First-principles data

| Compound | Symmetry | Theory | Formation energy [eV/atom] |
|---|---|---|---|
| Hf2RhCu | P4/mmm, no. 123 | DFT (PBEsol) | -0.47 |
| CaLa2PtN | P4/mmm, no. 123 | PET-MAD-S 1.6 (machine-learned potential) | -1.00 |